Within RPBE//rev-vdW-DF2, the elementary step CH3OH* → CH2OH* + H* on I-covered Mo(110) with 6.2 preadsorbed I atoms per nm² (lateral cell area: 1.12 nm²) is found to have a reverse activation barrier from the separately adsorbed products of 0.94 eV, a transition-state level on the energy profile, with the gas-phase reactant as zero of 1.72 eV and a ΔETS relative to the clean surface (gas-phase reference for both) of 1.09 eV.
Within rev-vdW-DF2, the transfer of one hydrogen atom from NH3* to the surface, leaving NH2*, on Ir(111) initially covered with 1.9 Cp rings/nm² (lateral cell area: 1.61 nm²) (remark: this method missed its lab check on clean surfaces' barriers; the layer rearranges into a lower form than its reference; the layer has a lower arrangement that the search missed) is found to have a reverse activation barrier from the separately adsorbed products of 0.91 eV.
Within RPBE//rev-vdW-DF2, the reaction CH3CHCH2* → CH2CHCH2* + H* on Si-terminated PtSi(011) (axes b < a < c) precovered with 15.8 Si per nm² (1.58 nm² cell) (remark: the surface itself rearranges; the layer rearranges into a lower form than its reference; an adsorbed state may be short-lived; the barrier may be too high, as the path starts above the reactants' lowest state; the search may have missed a lower arrangement of the layer) is found to have a reverse activation barrier from the separately adsorbed products of 1.43 eV.
Within r2SCAN+rVV10//rev-vdW-DF2, Si3H8* → SiH3SiHSiH3* + H* on I-precovered, Si-terminated Mo3Si(110) (5.9 I/nm²) (lateral cell area: 1.35 nm²) (remark: the same calculation in rev-vdW-DF2 missed its lab check on clean surfaces' barriers; an adsorbate has partly split; the layer rearranges into a higher form than its reference, and a lower one may exist) is found to have a reverse activation barrier from the separately adsorbed products of 0.36 eV.
H abstraction from HCHO* forming HCO* and H* on Ru(0001) functionalized with 2.5 acac per nm² (1.59 nm² cell, acac: acetylacetonate) was studied in r2SCAN+rVV10//rev-vdW-DF2 (remark: the same calculation in rev-vdW-DF2 missed its lab check on clean surfaces' barriers; an adsorbed state may be short-lived), where its reverse activation barrier from the separately adsorbed products equals 0.90 eV.
Within RPBE//rev-vdW-DF2, the fragmentation of adsorbed SiH4 into adsorbed SiH3 and one hydrogen adatom on the Si-terminated (112) face of tetragonal WSi2 with silicon predeposited at an areal density of 7.2 atoms/nm² (lateral cell area: 1.24 nm²) (remark: the surface itself rearranges; an adsorbed state may be short-lived) is found to have a reverse activation barrier from the separately adsorbed products of 1.66 eV.
Within RPBE//rev-vdW-DF2, Si2H6* → SiH3SiH2* + H* on CoSi(100) (Co/Si-terminated) with 0.6 nm⁻² of preadsorbed 1,4-diisopropyl-1,4-diazabutadiene (1.56 nm² cell, iPr-dad: 1,4-diisopropyl-1,4-diazabutadiene) is found to have a reverse activation barrier from the separately adsorbed products of 0.76 eV and a transition-state level on the energy profile, with the gas-phase reactant as zero of -0.96 eV.
the decomposition of SiH2Cl2* into SiHCl2* and H* over Si-terminated C54 TiSi2(111) with CH3CH(CH3)O preadsorbed at 4.4 × 10¹⁴ cm⁻² (lateral cell area: 1.36 nm²) was studied in RPBE//rev-vdW-DF2 (remark: the surface itself rearranges; the layer rearranges into a higher form than its reference, and a lower one may exist; an adsorbed state may be short-lived; the layer has a lower arrangement that the search missed; counts from the reactant's rearranged layer; the top may be too high, as its layer is in a higher form than the reactant's; the search may have missed a lower arrangement of the layer; getting through the layer probably has a higher barrier), where its reverse activation barrier from the separately adsorbed products equals 0.61 eV.
the reaction SiH3Cl* → SiH2Cl* + H* on Si-terminated NbSi2(10-12) precovered with 16.3 F per nm² (1.53 nm² cell) was studied in optB88-vdW//rev-vdW-DF2 (remark: the same calculation in rev-vdW-DF2 missed its lab check on clean surfaces' barriers; the surface itself rearranges; an adsorbed state may be short-lived; the layer rearranges into a higher form than its reference, and a lower one may exist; the layer has a lower arrangement that the search missed; the layer rearranges into a lower form than its reference; may include a further rebuilding of the surface; only an estimate, as no saddle converged), where its reverse activation barrier from the separately adsorbed products equals 0.46 eV.
Within r2SCAN+rVV10//rev-vdW-DF2, the elementary step Si2H6* → SiH3SiH2* + H* on Cl-covered Rh(211) with 5.6 preadsorbed Cl atoms per nm² (lateral cell area: 1.07 nm²) (remark: the same calculation in rev-vdW-DF2 missed its lab check on clean surfaces' barriers; a bond is so stretched that an adsorbate may be little more than its pieces; an adsorbed state may be short-lived; the saddle has no imaginary mode on a rigid slab; the saddle is mainly another motion than the bond's breaking; the slab's lower magnetic state isn't used) is found to have a reverse activation barrier from the separately adsorbed products of 2.60 eV.
the reaction SiH4* + Cl* → SiH3* + HCl* on Ru/Si-terminated CsCl-type RuSi(110) precovered with 7.2 Cl per nm² (lateral cell area: 0.97 nm²) was studied in rev-vdW-DF2 (remark: this method missed its lab check on clean surfaces' barriers; an adsorbed state may be short-lived; the surface itself rearranges; the layer rearranges into a higher form than its reference, and a lower one may exist), where its reverse activation barrier from the separately adsorbed products equals 0.61 eV.
Within optB88-vdW//rev-vdW-DF2, the reaction SiH2I2* → SiH2I* + I* on Si-terminated tetragonal MoSi2(112) precovered with 14.5 F per nm² (1.24 nm² cell) (remark: the same calculation in rev-vdW-DF2 missed its lab check on clean surfaces' barriers; the surface itself rearranges; the layer rearranges into a higher form than its reference, and a lower one may exist; the layer has a lower arrangement that the search missed; may include a further rebuilding of the surface; only an estimate, as no saddle converged) is found to have a reverse activation barrier from the separately adsorbed products of 4.40 eV.
Within RPBE//rev-vdW-DF2, the reaction SiH3Cl* → SiH2Cl* + H* on Ni/Si-terminated NiSi(111) precovered with 1.9 acac per nm² (1.54 nm² cell, acac: acetylacetonate) (remark: getting through the layer probably has a higher barrier) is found to have a reverse activation barrier from the separately adsorbed products of 1.07 eV and a transition-state level on the energy profile, with the gas-phase reactant as zero of 0.50 eV.
the reaction SiH3Cl* → SiH3* + Cl* on Ni-terminated δ-Ni2Si(100) (axes b < a < c) precovered with 5.7 Cl per nm² (lateral cell area: 1.05 nm²) was studied in r2SCAN+rVV10//rev-vdW-DF2 (remark: the same calculation in rev-vdW-DF2 missed its lab check on clean surfaces' barriers; the barrier may be too high, as the path starts above the reactants' lowest state), where its reverse activation barrier from the separately adsorbed products equals 0.57 eV, its transition-state level on the energy profile, with the gas-phase reactant as zero equals -1.31 eV and its ΔETS relative to the clean surface (gas-phase reference for both) equals 0.19 eV.
adsorbed NiCl2 reacting with adsorbed H to give adsorbed NiCl plus adsorbed HCl on the Si-terminated (111) surface of NiSi2 precovered with 7.8 H per nm² (lateral cell area: 1.15 nm²) was studied in RPBE//rev-vdW-DF2 (remark: an adsorbed state may be short-lived; the layer rearranges into a higher form than its reference, and a lower one may exist), where its reverse activation barrier from the separately adsorbed products equals 0.98 eV.
Within r2SCAN+rVV10//rev-vdW-DF2, the reaction Al(C2H5)* → Al* + C2H5* on Al-terminated Al3Ti(110) precovered with 10.7 C per nm² (1.4 nm² cell) (remark: the same calculation in rev-vdW-DF2 missed its lab check on clean surfaces' barriers; the surface itself rearranges; the layer rearranges into a lower form than its reference; the layer has a lower arrangement that the search missed; may include a further rebuilding of the surface) is found to have a reverse activation barrier from the separately adsorbed products of 0.96 eV.
Within optB88-vdW//rev-vdW-DF2, dissociation of adsorbed AlCl into adsorbed Al and Cl on Al/Rh-terminated RhAl(110) precovered with 8.9 O per nm² (lateral cell area: 1.01 nm²) (remark: the same calculation in rev-vdW-DF2 missed its lab check on clean surfaces' barriers; the surface itself rearranges; the saddle has no imaginary mode on a rigid slab; the layer rearranges into a higher form than its reference, and a lower one may exist; may include a further rebuilding of the surface) is found to have a reverse activation barrier from the separately adsorbed products of 0.94 eV.
NiCl2* → NiCl* + Cl* on Al/Ni-terminated NiAl(110) with 7.5 Cl/nm² preadsorbed (lateral cell area: 0.94 nm²) was studied in rev-vdW-DF2 (remark: this method missed its lab check on clean surfaces' barriers; the saddle has no imaginary mode on a rigid slab; the layer rearranges into a higher form than its reference, and a lower one may exist), where its reverse activation barrier from the separately adsorbed products equals 1.01 eV, its transition-state level on the energy profile, with the gas-phase reactant as zero equals -1.92 eV and its ΔETS relative to the clean surface (gas-phase reference for both) equals 0.94 eV.
Within r2SCAN+rVV10//rev-vdW-DF2, the AlH(CH3)2* → AlH(CH3)* + CH3* step on Al-terminated Al3Ta(110) already holding 3.6 N(CH3)2* per nm² (lateral cell area: 1.4 nm²) (remark: the same calculation in rev-vdW-DF2 missed its lab check on clean surfaces' barriers; an adsorbed state may be short-lived; the layer rearranges into a higher form than its reference, and a lower one may exist; only an estimate, as no saddle converged) is found to have a reverse activation barrier from the separately adsorbed products of 0.74 eV.